DFT results

With r²SCAN, we obtain for Li₂W₂O₇ (lithium ditungstate) (P-1) a rms displacement along one axis at 0 K (Li) of 0.087 Å, a rms displacement along one axis at 0 K (W) of 0.030 Å and a rms displacement along one axis at 0 K (O) of 0.058 Å.

With r²SCAN, we obtain for CuInSeS (R3m) (at 300 K) a frequency below which heat is carried in 100 nm grains (50%) of 47 cm-1 and a frequency below which heat is carried in 100 nm grains (90%) of 92 cm-1.